First-principles data

When a neutral I monovacancy (V_I) (site 2 of 2) in monoclinic Sr4GeSeI2 [P2/m, monoclinic] (32-atom simulation cell) is calculated with DFT (LDA) (remark: doubtful: the moment doesn't fit the electron count, so bands are partly filled on this k-mesh), the total magnetization of the cell is 0.836 Bohr magnetons and the largest local spin magnetic moment μ_spin is 0.014 Bohr magnetons.
When Zn substituting for In (next to 1 Cl and 5 I) in In4ClI3 [Cmmm] (1 in 16) is calculated with DD-r2SCANH, the total magnetization of the cell is 1 Bohr magnetons and the largest local spin magnetic moment μ_spin is 0.429 Bohr magnetons.
We ran DFT-r2SCAN on a neutral Al monovacancy (V_Al) (site 1 of 5) in trigonal Al5GaN6 [P3m1, trigonal] (48-atom simulation cell) and found that its total magnetization of the cell is 3.002 Bohr magnetons and its largest local spin magnetic moment μ_spin is 0.523 Bohr magnetons.
When Br substituting for Cl (6-fold site) in Li6FeCl8 [Fm-3m] (12.5% Br) is calculated with PBEsol+U+SOC, the total magnetization of the cell is 3.998 Bohr magnetons and the largest local spin magnetic moment μ_spin is 3.722 Bohr magnetons.
We ran r2SCAN+rVV10 on an Au substitutional on Zn (Au_Zn) in triclinic CrZnPO5 [P-1, triclinic] (1 of 4 replaced) and found that its total magnetization of the cell is 1 Bohr magnetons and its largest local spin magnetic moment μ_spin is 2.451 Bohr magnetons.
When a neutral Se vacancy in Rb5RhSeO2 [P4/mmm] (36-atom cell) is calculated with DFT-PBEsol, the total magnetization of the cell is 8 Bohr magnetons and the largest local spin magnetic moment μ_spin is 0.935 Bohr magnetons.
When a Bi substitutional on Ti (Bi_Ti) in monoclinic TiK2S3 [C2/c, monoclinic] (1 of 4 replaced) is calculated with WC (remark: doubtful), the total magnetization of the cell is 0.333 Bohr magnetons and the largest local spin magnetic moment μ_spin is 0.033 Bohr magnetons.
We ran TASK on N substituting for O (next to 2 La, 1 Lu and 1 Y) in La3Y2LuO9 [P3m1] (11.1% N) and found that its total magnetization of the cell is 1 Bohr magnetons.
We ran HLE16 on an In substitutional on Zn (In_Zn) in wurtz-kesterite ZnAg2SiS4 (1 of 4 replaced) and found that its total magnetization of the cell is 0.997 Bohr magnetons and its largest local spin magnetic moment μ_spin is 0.342 Bohr magnetons.
When P substituting for Se (next to 4 Zn) in MgZnSSe [Cm] (11.1% P) is calculated with DFT (LDA) (remark: doubtful), the total magnetization of the cell is 0.000 Bohr magnetons and the largest local spin magnetic moment μ_spin is 0.000 Bohr magnetons.
When Ra substituting for Cs (site 2 of 2) in CsFeF4 [P4/nmm] (1 in 4) is calculated with GAM (remark: not the ground state), the total magnetization of the cell is 19 Bohr magnetons and the largest local spin magnetic moment μ_spin is 4.104 Bohr magnetons.
When Bi substituting for Si in SiCl2 [Pnma] (1 in 8) is calculated with r2SCAN+D3(BJ) (remark: doubtful), the total magnetization of the cell is 0.324 Bohr magnetons and the largest local spin magnetic moment μ_spin is 0.027 Bohr magnetons.